Calculated properties

crystal & symmetry & system & method & remark & result \\
\hline
(101) surface of α-cristobalite SiO2 with 4.9 Q³ silanols per nm² & - & reaction O-WF5* + Me2NNH2 → O-WF4(NHNMe2)* + HF (co-reactant's ligand exchange; following O-H* + WF6 → O-WF5* + HF; the grafted W is bonded to one O of the surface), cell area 1.63 nm² & RPBE//r²SCAN+rVV10 & not checked against measurements & pre-reaction adsorption energy (negative = energetically favorable) -0.49 eV; net energy change from isolated reactants to isolated products 0.46 eV; energy of reaction with all products still adsorbed, relative to the isolated reactants 0.29 eV; desorption energy E_des of the gaseous product 0.16 eV \\
reaction Al(N(CH3)2)3* → Al(N(CH3)2)2* + N(CH3)2* on Al/Ni-terminated NiAl(110) precovered with 2.4 acac per nm² & - & 1.64 nm² cell, acac: acetylacetonate & rev-vdW-DF2 & this method missed its lab check on clean surfaces' barriers & barrier height from the adsorbed reactant to the transition state 0.87 eV; E_TS relative to the gas-phase reactant 0.30 eV; difference in gas-referenced transition-state energy between the covered and clean surfaces (covered − clean) 2.18 eV \\
reaction N2H4* → 2 NH2* on Ru(10-15) precovered with 2.4 Me-amd per nm² & - & 1.69 nm² cell, Me-amd: N,N'-dimethylacetamidinate & RPBE//rev-vdW-DF2 & the clean surface's cell may differ in width & difference in gas-referenced transition-state energy between the covered and clean surfaces (covered − clean) 1.03 eV \\
amorphous In-Ga oxide (In:Ga = 1:1) & - & In atom (bonded to 5 O and 1 H; to 5 O without the defect; 2.12 Å from the defect) at an O vacancy holding two H (charge 0; as two H on metals; the missing O was bonded to 3 Ga; nearest metals Ga at 1.6 Å, Ga at 2.1 Å, Ga at 2.4 Å, In at 3.3 Å and Ga at 3.4 Å) & LAK on r²SCAN geometries & such values missed their lab check, which had only other elements; a learned potential made the glass; includes a lasting rearrangement of the glass & C_Q (e²qQ/h) of ¹¹⁵In -325 MHz \\
amorphous InZnO_x (In/Zn = 1/2) & - & O atom (bonded to 2 In and 2 Zn; 2.86 Å from the defect) at an O vacancy holding one H (charge -1; as H on metal; the missing O was bonded to 3 In and 1 Zn; nearest metals In at 2.2 Å, In at 2.2 Å, Zn at 2.3 Å, In at 2.3 Å and In at 3.1 Å) & r2SCAN & not checked against measurements; a learned potential made the glass; it may ionize in a larger cell; metals trap two of the electrons, and in HSE06 such forms are almost never as stable as charge +1; without the cell's charged background, about 0.2 eV higher per unit of positive charge; with the core hole its sign may differ & O 1s XPS binding energy shift (initial-state approximation) referenced to the mean of all O sites in the defect-free film -0.04 eV; initial-state O 1s core-level binding energy shift relative to the same atom in the defect-free structure -0.12 eV \\
WO2Cl2(g) + 3 SiH4(g) → W(s) + SiCl2(g) + 2 SiO(g) + 6 H2(g) & - & - & r²SCAN+rVV10//rev-vdW-DF2 & this method missed its lab check, putting depositions too far uphill & electronic energy change of the reaction, ΔE 4.15 eV; reaction free energy at 200 °C with each gas at 1 bar 0.89 eV; reaction free energy at 300 °C with each gas at 1 bar 0.27 eV; reaction free energy at 400 °C with each gas at 1 bar -0.36 eV \\
β-Si3N4(0001) with 6.0 OH and 6.0 NH per nm², after replacing 4.0 OH per nm² by Br & - & 1.50 nm² cell & RPBE//r²SCAN+rVV10 & the starting surface has a lower form & surface-modification-induced change in vacuum level relative to the electrostatic potential at the slab center -0.16 eV \\
cubic nickel & Fm-3m, #225 & [011]-oriented step edge on the (100) face, non-reconstructed (5 -1 1) vicinal slab, 1 ML step height, 6.1 Å terrace width & PBEsol & - & drop in ledge energy per repeat length on geometry optimization 37 meV; total coordination deficit per step period relative to the terraces (r_cut = 2.94 Å) 1; translational period parallel to the ledge 2.45 Å; step height h 1.73 Å \\
gas-phase dissociative ionization e⁻ + PCl2(NHtBu) → PCl(NHtBu)⁺ + Cl + 2 e⁻ & - & - & CCSD(T)//ωB97X-D3(BJ) & not checked against measurements & E_th (thermochemical, 0 K) 9.97 eV \\
bare Rh(111) slab & - & O atom (in Cl2MoO; bonded to Mo, and to Rh of the surface) of reacted MoOCl4 (split into Cl2MoO (on Rh) and 2 × Cl (on Rh)), adsorbed at a surface density of 1.01 × 10¹⁴ per cm² & PBEsol ΔSCF on r²SCAN+rVV10 geometries & its lab check passed, but had no case like this; other products may be lower & E_B(O 1s) (E_F = 0, calibrated to one experimental line) 530.45 eV \\
the first transition state in the aqueous cleavage of the Si-H bond of Si(SiH3)3-H (a cluster model of silicon) by HF2⁻ & - & 2 further explicit waters, etchant at 1 mol/L, associative path; at this point: Si-F forms & B3LYP-D4/C-PCM & - & Si–H(leaving group) distance 1.485 Å; absolute value of the imaginary frequency 106 cm-1; interatomic distance r(Si-F) for the developing bond 2.238 Å; bond angle between the attacking and departing groups 80 deg \\
NbAl3 & I4/mmm & Y on Al's site, the lowest of the inequivalent sites, rich limits set by the pure elements or spontaneous vacancies, ignoring other compounds & r2SCAN & not checked against measurements & solution energy of Y under Nb-rich conditions, relative to bulk Y 1.28 eV; solution energy of Y under Al-rich conditions, relative to bulk Y 1.92 eV \\
bare Mo(110) slab & - & N atom (bonded to 2 C and W, and to Mo of the surface) of intact adsorbed W(NtBu)2(NMe2)2, adsorbed at a surface density of 0.65 × 10¹⁴ per cm² & PBEsol ΔSCF on r²SCAN+rVV10 geometries & not checked against measurements; partly dissociated, with a bond stretched by over 18%; at best metastable, as a reacted form is lower & core-level N 1s binding-energy shift (relative to N bonded to 2 C and W in gaseous W(NtBu)2(NMe2)2, after adding the adsorbate-free surface's work function) -0.40 eV \\
reaction Zr(CH3CH(CH2)CH3)I3* + H* → ZrI3* + CH3CH(CH3)CH3* on Al-terminated D023-ZrAl3(110) & - & - & harmonic transition-state theory on RPBE//rev-vdW-DF2 & - & log₁₀(k_1/s⁻¹), forward step, per site with θ = 1 for each adsorbed reactant, T = 200 °C 7.6; log₁₀(k_1/s⁻¹), forward step, per site with θ = 1 for each adsorbed reactant, T = 300 °C 8.6; log₁₀(k_1/s⁻¹), forward step, per site with θ = 1 for each adsorbed reactant, T = 400 °C 9.3; log10(k_rev/s⁻¹) at 300 °C, per site at unit coverages 2.1 \\
cubic titanium mononitride & Fm-3m, #225 & under (111)[11-2] shear, all other stress components relaxed & r2SCAN & past the first instability in r2SCAN & E_strain at shear strain γ = 17.5% 186.9 meV per atom; E_strain at shear strain γ = 21% 260.8 meV per atom; E_strain at shear strain γ = 24.5% 342.1 meV per atom; E_strain at shear strain γ = 28% 428.3 meV per atom; E_strain at shear strain γ = 31.5% 518.5 meV per atom; E_strain at shear strain γ = 35% 612.0 meV per atom \\
Si–Ge bond cleavage in Si(GeH3)(OH)2-GeH3 (a cluster model of SiGe) by HF2⁻ in aqueous solution & - & 2 extra explicit H2O, [etchant] = 1 M, associative pathway & ωB97M-V/C-PCM//B3LYP-D4 & this method missed its lab check; ωB97M-V's barriers for Ge and SiGe are far above those from measured etch rates & maximum Gibbs energy rise from the reactants or any minimum to a later transition state at 25 °C 45.5 kJ mol⁻¹; log10 of the Eyring rate constant per bond (s⁻¹) at 25 °C and 1 M etchant 4.8 \\